Computed values

Formula  Case  Method  Remark  Result
a-InZnO (In:Zn = 2:1)  O atom (bonded to 3 In; 2.88 Å from the defect) at interstitial H (charge +1; as a hydroxyl; nearest metals In at 2.4 Å, In at 2.7 Å, In at 2.8 Å, In at 2.9 Å and In at 3.3 Å)  r2SCAN meta-GGA  not checked against measurements; a learned potential made the glass; without the cell's charged background, about 0.2 eV higher per unit of positive charge; with the core hole its sign may differ  O 1s binding energy shift in the initial-state approximation, relative to the O mean in the pristine film 0.03 eV; initial-state O 1s core-level binding energy shift relative to the same atom in the defect-free structure 0.22 eV
pristine W(110)  reaction MoCl5 → MoCl4* + Cl* at a full inhibitor layer of tris(dimethylamino)(methyl)silane (bound by SiMe(NMe2)3 → SiC5H15N2* + C2H6N*; 1.3 per nm²), in-plane cell area 1.48 nm², pressure of the gas 10 Pa  transition-state theory on optB88-vdW//r²SCAN+rVV10  not checked against measurements; the inhibitors move aside, over an unknown barrier; the product can fall back, so it assumes a further step that takes 1 s; with estimated vibrations  log10 of the net rate per site in s⁻¹ at 250 °C, for this reaction in the absence of competing ones -1.6; log10 of the net rate per site in s⁻¹ at 400 °C, for this reaction in the absence of competing ones -1.0; log10 of the net rate per site in s⁻¹ at 550 °C, for this reaction in the absence of competing ones -0.6
amorphous-phase HfO₂  one N2 molecule, at the bottleneck of one simulation cell, centered 1.59 Å from the nearest atom of the unperturbed glass, shortest guest–host contact N···Hf 2.22 Å  r²SCAN+rVV10  not checked against measurements; a learned potential made the glass; bonds of the glass change; for the intact gas, which may also react with the glass; the gas only turns or shifts at the saddle; a lower path may be missing  permeation barrier (highest point on the lowest-barrier path through the glass, relative to the free gas) 4.71 eV; percolation barrier for diffusion through the glass, measured from the deepest site 3.53 eV; zero-point contribution to the permeation barrier 0.09 eV
heavily bromine-doped β-Ga₂O₃ (C2/m) with dopants occupying 2.78% of the oxygen sites (1.6×10²¹ atoms/cm³)  periodic array of neutral dopants, site beside 3 Ga (1 of them tetrahedral), at the undoped r2SCAN lattice, no spin-orbit coupling  r2SCAN meta-GGA  not checked against measurements; forms that distort the whole host were lower  doping-induced valence band edge shift (aligned at the host cores) 0.090 eV; VBM spectral weight 77 %; VBM weight on Br 12 %; CBM shift upon doping, with host-core alignment -0.007 eV; CBM spectral weight 96 %; Br-projected weight of the conduction-band edge 1.2 %
SiO(ads) on NbSi₂(10-12) with Si termination  -  optB88-vdW//rev-vdW-DF2  the same calculation in rev-vdW-DF2 missed its lab check  adsorption energy, with more negative values meaning stronger binding -2.65 eV; ΔEf (vs. H₂O(g), SiH₄(g), H₂(g)) -1.43 eV
rutile TiO2 with 1 Al for Ti and 1 interstitial H in 8 formula units  lowest arrangement found, (101) film clamped to the lattice of SnO2, space group P1, the ideal rutile cell's axes, single domain at 0 K and fixed strain  r²SCAN+rVV10 with PBEsol's Born charges and ε∞  this method missed its lab check; for one orientation of the dopants; the cell is polar, so this may be a frozen ferroelectric's response; undoped rutile TiO2 comes out much too soft  through-thickness large-signal dielectric constant κ for a ±1 MV/cm field swing 72.0; through-thickness polarization induced by a 1 MV/cm field (polarity with the weaker response) 6.22 μC/cm²; energy-storage density W at 1 MV/cm normal to the film in the stiffer sense 3.10 J/cm³
Al on S's site in free-standing monolayer 2H-MoS2  -  dielectric-dependent range-separated hybrid r²SCAN  -  favoured charge state q for EF in the middle of the gap 0.00 e; maximum stable charge state 1 e; minimum stable charge state -1 e
alpha-quartz SiO₂  scandium atom occupying a silicon lattice site (ScSi), charge 0, spin 1/2, about C1 symmetry, nucleus: Sc with 4 O at 1.89 to 2.11 Å, part of the defect, 2.11 Å from the atom with the most spin  DD-PBE0 on HSE06 geometries  HSE06, which gave the structure, may spread the hole too far  spin-up minus spin-down electron count in the atom's Voronoi cell -0.011 electrons